{"compound": "MgIn12Sn3", "space_group": "P4/mmm", "system": "neutral Sn-on-In antisite (site 4 of 5), 32-atom cell", "method": "HSE06", "density of states within about 0.4 eV of the Fermi level [states/eV per atom]": 0.388}
{"compound": "CaYAgS3", "space_group": "P21/m", "system": "(100) surface, 21.9 Å film", "method": "PBEsol", "ionization potential [eV]": 5.57}
{"compound": "CsSnS3", "system": "(110) surface slab, about 7 Å thick, with Te for the outermost S", "method": "HSE06", "electron affinity [eV]": 3.00}
{"compound": "cubic MgZrPdAg", "space_group": "F-43m, cubic", "method": "EAM (force field)", "remark": "without LO-TO splitting", "top optical phonon [cm⁻¹]": 288}
{"compound": "orthorhombic InAlS2", "space_group": "Pnma, orthorhombic", "method": "rev-vdW-DF2", "hole mass (harmonic mean over directions) [m_e]": 0.514}
{"compound": "trigonal Ta2Mo3C2N3", "space_group": "P3m1, trigonal", "system": "Nb_Mo (site 1 of 3), 1 in 12", "method": "PET-OMat-S (machine-learned potential)", "substitution energy [eV]": -0.80}
{"compound": "cubic RuO2", "space_group": "Pa-3, cubic", "system": "Hf_Ru, 1 in 8", "method": "r2SCAN+SOC", "substitution energy [eV]": -6.10}
{"compound": "tetragonal Hf8Al", "space_group": "I4/mmm, tetragonal", "system": "(001) face, 8.5 Å film", "method": "PBEsol", "computed band gap [eV]": 0.00}
{"compound": "PdCd", "system": "(110) surface slab, about 11 Å thick", "method": "WC", "remark": "doubtful", "work function [eV]": 4.28}
{"compound": "tetragonal Ti2GeO6", "space_group": "P42/mnm, tetragonal", "system": "(001) face, 8.8 Å film", "method": "HISS", "electron affinity [eV]": 4.09}
{"compound": "hexagonal InGaSeTe", "space_group": "P63mc, hexagonal", "system": "isolated sheet, 1 layer", "method": "HSE06+D3", "remark": "doubtful", "electron affinity [eV]": 3.89}
{"compound": "monoclinic Ga5Al3As6Sb2", "space_group": "Pm, monoclinic", "system": "neutral Vac_Ga (site 2 of 5), 32-atom cell, from the pure elements", "method": "HSE06", "remark": "doubtful: it includes the strain energy of another functional's geometry", "defect formation energy [eV]": 3.72}
{"compound": "orthorhombic AlB2PAs2", "space_group": "Imm2, orthorhombic", "system": "(100) face, 8.8 Å film", "method": "HLE17", "ionization potential [eV]": 6.59}
{"compound": "RbSrCl2Br", "space_group": "P4/mbm", "system": "(100) surface, 11.4 Å film", "method": "sX-LDA", "ionization potential [eV]": 7.55}
{"compound": "rhombohedral PdNi7", "space_group": "R-3m, rhombohedral", "system": "(11-20) face, 3.8 Å film", "method": "r²SCAN", "surface energy [J/m²]": 2.21}
{"compound": "monoclinic Pt7Ag4", "space_group": "C2/m, monoclinic", "method": "PET-OMAD-S (machine-learned potential)", "volume [Å³ per atom]": 15.5}